DFT results

crystal	space group	system	functional	mean outward displacement of first-shell atoms from the defect site [Å]	largest displacement of a host atom [Å]
trigonal Au6Sr2Ge3	P31m, No. 157	neutral vacant Au site (3-fold site), 33-atom cell	DFT-r2SCAN	-0.029	0.073
monoclinic InSc4Y2N7	C2/m, No. 12	neutral Y on the Sc site (site 2 of 2), 42-atom cell	DFT-r2SCAN	0.072	0.081
tetragonal Ni14FeMo	P4/mmm, No. 123	neutral Fe on the Ni site (site 4 of 5), 32-atom cell	DFT-PBEsol	-0.002	0.009
tetragonal Sc4CNO2	I4/mmm, No. 139	neutral vacant C site, 40-atom cell	DFT-r2SCAN	0.089	0.119
monoclinic Sc8C5	C2/m, No. 12	neutral vacant C site (site 2 of 3), 26-atom cell	DFT-r2SCAN	0.077	0.108
MgPt2Zn2Ga2	R-3m	neutral Ga vacancy, 28-atom cell	DFT-r2SCAN	0.078	0.347
hexagonal trilithium arsenide	P63/mmc, No. 194	neutral vacant As site, 24-atom cell	DFT-r2SCAN	0.079	0.299
Y5C	R-3m	neutral C vacancy, 24-atom cell	DFT-r2SCAN	0.097	0.104
orthorhombic Ga8As5Sb3	Pmm2, No. 25	neutral vacant As site (site 3 of 4), 32-atom cell	DFT-r2SCAN	-0.094	0.298
Hf3Ru4Al	R-3m	neutral Ru vacancy (14-fold site), 32-atom cell	DFT-r2SCAN	-0.012	0.045
PdAu3In3Sn3	P3m1	neutral Pd-on-Sn antisite (6-fold site), 30-atom cell	DFT-r2SCAN	0.109	0.294
monoclinic ZnHgCd4Te6	Cm, No. 8	neutral vacant Te site (site 4 of 6), 36-atom cell	DFT-r2SCAN	-0.099	0.926